Computed values

Formula & Case & Functional & Largest eigenvalue of the on-site force-constant matrix (all other atoms held fixed) [eV/Å²] & Middle eigenvalue of the on-site force-constant matrix with all other atoms held fixed [eV/Å²] & Lowest eigenvalue of the single-atom Hessian (all other atoms frozen) [eV/Å²] \\
\hline
4H-CSi & interstitial F atom neighboring an interstitial O atom, 4H polytype, charge +1, Cs symmetry, atom: the defect's F, with 1 C and 1 Si as neighbours & DFT (r2SCAN) & 27.2 & 17.5 & 13.5 \\